DFT results

## hexagonal Mo₂Ga₂C (molybdenum gallium carbide) (P6₃/mmc)
DFT (r2SCAN) results
formation enthalpy: -0.17 eV per atom

## orthorhombic intermetallic ZrCoNiZn (F222)
DFT (LDA) results
remark: doubtful: it includes the strain energy of another functional's geometry
formation enthalpy: -0.36 eV per atom

## GaBN2 (P-6m2)
PET-MAD-S 1.6+D3(BJ) (machine-learned potential) results
formation enthalpy: 0.01 eV per atom

## tetragonal Pb₂CdS₃ (lead cadmium sulfide) (I4/mmm)
DFT (r2SCAN) results
a: 4.166 angstrom
lattice parameter c: 17.26 angstrom
density: 6.908 g/cc
average nearest-neighbour interatomic distance: 2.680 angstrom

## monoclinic C3 N6 Y2 (C2/m), +1% uniaxial strain along [010]
DFT (r2SCAN) results
E(ε) − E(0): 0.328 meV atom⁻¹
uniaxial tensile stress (negative in compression): 1.056 GPa

## tetragonal O1 Sr2 Te1 (P4/nmm), at 4 GPa
DFT (r2SCAN) results
electron effective mass: 0.34 m_e

## trigonal As3 B2 Ga2 Sb1 (P3m1)
DFT (r2SCAN) results
density of states N(E) averaged over approximately EF ± 0.2 eV: 0.156 states/eV per atom

## NaInMoF6 (P312), on the lattice of NaInTiF6
DFT (r2SCAN) results
remark: doubtful: the cell isn't fully relaxed
net spin moment: 0.22 μ_B/atom

## rhombohedral intermetallic Zr₂IrRh₃ (R-3m)
N12 results
remark: doubtful: it includes the strain energy of another functional's geometry
formation enthalpy: -0.63 eV per atom

## rhombohedral Bi2 Ge2 S2 Te3 (R3m), +0.8% biaxial strain in the (0001) plane
rev-vdW-DF2 results
average volume per atom: 28.8 Å³ per atom

## hexagonal intermetallic MnZn₂Al₆ (P-62c)
SevenNet-l3i5 (machine-learned potential) results
bulk elastic modulus: 94 GPa

## hexagonal As2 B3 Ga1 N2 (P-6m2)
rev-vdW-DF2 results
calculated band gap Eg: 0.00 eV